First-principles data

Within GGA-PBEsol, the (001) surface of Ag [Fm-3m] (4.1 Å film) is found to have a density of states within about 0.2 eV of the Fermi level of 0.321 states/eV per atom. Within PET-MAD-S 1.6 (machine-learned potential), a neutral Bi vacancy in TlBiSeTe [R3m] (28-atom cell, from the pure elements) is found to have a defect formation energy of 2.59 eV. The (110) surface of L10 AuCu [P4/mmm] (10.3 Å film) was studied in GGA-PBE (remark: doubtful), where its density of states within about 0.2 eV of the Fermi level equals 0.368 states/eV per atom. I_S (4-fold site) in Cu₄KS₃ [P4/mmm, #123] (1 in 12) was studied in DFT-LDA (remark: doubtful: it includes the strain energy of another functional's geometry), where its substitution energy equals 0.24 eV. V_Si (q = 0) in zinc blende Si₀.₅Ge₀.₅ (54-atom cell, Ge-rich) was studied in PET-OMat-S (machine-learned potential), where its defect formation energy equals 2.63 eV. Within PBE+D3(BJ), a sheet of In2Ga4SeS5 [Cm] (1 layer) (remark: doubtful) is found to have an electron affinity of 4.22 eV. The (11-20) facet of ordered Ga₀.₄Al₀.₆P₀.₂Sb₀.₈ [R3m, #160] (8.5 Å film) was studied in r²SCAN, where its surface energy equals 0.58 J/m2. Si_Ge (q = 0) in ordered Ge₀.₂Si₀.₈C [I-4m2, #119] (50-atom cell, from the pure elements) was studied in GGA-PBEsol (remark: doubtful: it includes the strain energy of another functional's geometry), where its defect formation energy equals -1.46 eV. Within r²SCAN, Cu_Ni in NiAs-type nickel(II) telluride (under +0.5% of biaxial strain in the (0001) plane, 1 in 16) is found to have a substitution energy of 0.34 eV. Within LAK, the (010) surface of Ir2Se3 [Pbcn] (12.6 Å film) is found to have an ionization energy of 5.26 eV. The (110) surface of half-Heusler ScPdSb [F-43m] (8.9 Å film) was studied in GGA-PBEsol, where its surface energy equals 1.40 J/m2. Within r²SCAN, the (001) facet of ordered Ge₀.₅Si₀.₅O₂ [P-42₁m, #113] (16.7 Å film) is found to have an electron affinity of 5.21 eV. The (001) facet of NaCl-type lutetium bismuthide (15.3 Å film) was studied in WC, where its density of states within about 0.2 eV of the Fermi level equals 0.154 states/eV per atom. ordered In₀.₂₅Ga₀.₂₅Al₀.₅N [Pm, #6] was studied in HSE06@PBE, where its theoretical band gap equals 2.73 eV. A sheet of WS2 was studied in GGA-PBEsol, where its highest zone-centre vibration of the computed cell equals 438.3 cm⁻¹. Within GGA-PBEsol, Ge₃IrPd₃Pt₂ [Pm, #6] is found to have a mean distance from Pt to its 4 nearest neighbours of 2.485 Å and a mean distance from Ir to its 4 nearest neighbours of 2.574 Å. Within r2SCAN+rVV10, a 2D sheet of Se₆TaTi₂ [C2/m, #12] (2 layers) is found to have a mean distance to the nearest neighbour of 2.554 Å, a height between the outermost atoms of 9.332 Å and a mean spacing of the layers of 6.171 Å. Within DFT-LDA, a 2D sheet of Ga₃In₃S₃Se₂Te (remark: doubtful) is found to have an electron affinity of 3.84 eV. Within GGA-PBE, the (010) surface of LiSbSe2 [P21/m] (8.6 Å film) is found to have a surface energy of 0.13 J/m2. Within PBEsol+D3(BJ), a (10-10) surface slab of cadmium telluride (CdTe) (about 12 Å thick) is found to have an ionization energy of 5.36 eV. Within rSCAN, the (10-10) facet of h-BN-type magnesium oxide (12.2 Å film) (remark: doubtful: it includes the strain energy of another functional's geometry) is found to have a surface energy of 1.25 J/m2. Measurements on MgO (Fm-3m) find a surface energy of 1.2 J/m² (single crystal, solid-vapour). Within r²SCAN, Ba_K in potassium zirconate (K₂ZrO₃) [Pnma, #62] (1 in 8) is found to have a theoretical widest gap near the Fermi level of 4.146 eV and a theoretical gap between filled and empty levels of 0.000 eV. Within GGA-PBE, Hg_In in ordered In₀.₅GaAl₀.₅O₃ [R3, #146] (1 in 4) is found to have a net spin moment of the cell of 0.999 μB and a largest spin moment on one atom of 0.133 μB. Within GGA-PBEsol, In₃Na₂Pb₃ [Pmmm, #47] is found to have a density of states within about 0.4 eV of the Fermi level of 0.502 states/eV per atom. CoInSbZr₆ [P-62m, #189] was studied in GGA-PBEsol, where its density equals 7.536 g/cm³, its mean distance to the nearest neighbour equals 2.789 Å, its lattice constant a equals 7.897 Å, its lattice constant c equals 6.877 Å and its mean distance from In to its 9 nearest neighbours equals 3.004 Å. Within HSE, lanthanum oxide (La₂O₃) [C2/m, #12] (under -4.5% of biaxial strain in the (11-20) plane) is found to have a theoretical widest gap near the Fermi level of 5.092 eV and a theoretical gap between filled and empty levels of 5.092 eV. As measured, unstrained La2O3 (P-3m1) has a band gap of 6.0 eV (indirect, approximate). A sheet of 2H-WTe2 [P63/mmc] (4 layers) was studied in r²SCAN, where its theoretical smallest direct gap equals 1.134 eV. ordered NbAs₀.₅P₀.₅ [Imm2, #44] was studied in r²SCAN (remark: doubtful), where its density of states within about 0.2 eV of the Fermi level equals 0.159 states/eV per atom and its mean Fermi velocity equals 3.312 10⁵ m/s. Within DFT-LDA, Al_Mg in zinc blende magnesium selenide (12.5% Al) is found to have a theoretical widest gap near the Fermi level of 2.068 eV and a theoretical gap between filled and empty levels of 0.000 eV. When undoped MgSe (zincblende, F-43m) is measured, the band gap is 4.0 eV. Au₂Cu₂InSn [I4mm, #107] was studied in GGA-PBEsol, where its density of states within about 0.2 eV of the Fermi level equals 0.296 states/eV per atom. The (11-20) facet of ordered PbS₀.₅Te₀.₅ [R-3m, #166] (8.7 Å film) was studied in r²SCAN, where its ionization energy equals 4.85 eV. ZrNb2CN2 [C2/m] was studied in r²SCAN, where its lattice constant a equals 5.533 Å, its lattice constant b equals 9.500 Å and its lattice constant c equals 3.199 Å.